Computed values

Crystal; System; Functional; Remark; Initial-state contribution to the O 1s binding energy shift from the average over O atoms in the defect-free film [eV]; O 1s binding energy shift in the initial-state approximation, relative to the same atom without the defect [eV]
a-InGaZnO4 cooled at a rate of 3 × 10¹² K/s; "O atom (bonded to 1 In, 1 Ga and 1 Zn; 3.52 Å from the defect) at interstitial H (charge -1; as a hydroxyl; nearest metals In at 2.5 Å, Zn at 2.6 Å, In at 2.6 Å, Ga at 2.8 Å and Zn at 2.8 Å)"; DFT (r2SCAN); "not checked against measurements; a learned potential made the glass; it may ionize in a larger cell; metals trap two of the electrons, and in HSE06 such forms are almost never as stable as charge +1; without the cell's charged background, about 0.2 eV higher per unit of positive charge; with the core hole its sign may differ"; -0.15; 0.03